Computed values

Formula; Space group; System; Theory; Remark; Result
BeSe; P-3m1; As substituting for Se, 1 in 18; r2SCAN+rVV10; doubtful: it includes the strain energy of another functional's geometry; substitution energy 2.72 eV
KH3O2; P21/c; -; TM; -; "calculated widest gap near the Fermi level 4.193 eV; calculated gap between filled and empty levels 4.193 eV"
AsP2S6; P-31m; -; r2SCAN+rVV10; -; energy of formation -0.09 eV per atom
EuLi2GeS4; I-42m; (100) surface, 13.0 Å film; hybrid DFT (HSE06); -; net moment 0.88 μB per atom
Al3CuNiPdY3; P3; neutral Y-on-Al antisite (YAl), 27-atom cell, from the pure elements; hybrid DFT (HSE06); doubtful: it includes the strain energy of another functional's geometry; defect formation energy 1.50 eV
NiMgSi; I4/mmm; neutral Si-on-Mg antisite (SiMg), 30-atom cell; DFT-LDA; -; density of states within about 0.4 eV of the Fermi level 0.462 states/eV per atom
Al2Ti5C2N; R-3m; neutral O interstitial (O_i), 40-atom cell, from the pure elements; SevenNet-0 (machine-learned potential); -; defect formation energy -2.88 eV
B2 iron monoaluminide; -; substitutional Cd impurity at the Al site (CdAl), 1 in 16; DFT (r2SCAN); doubtful: the cells may be in different spin or electronic states, so their differences needn't come from the stated change; "lattice constant a 2.899 Å; mean distance from the doped site to its 8 nearest neighbours 2.512 Å; change in volume per atom 5.196 %"
Ga4NiCo2Ir; R-3m; -; HISS; -; net moment 0.34 μB per atom
Mg2MnCl6; C2/m; sheet, 1 layer; PBEsol+SOC; -; net moment 0.56 μB per atom
Bi3PtBa; Pmn21; -; DFT (r2SCAN); -; volume 31.4 Å³ per atom
Hf3Zr2CN4; I4/mmm; (110) surface, 4.5 Å film; DFT (PBEsol); -; surface energy 1.81 J/m²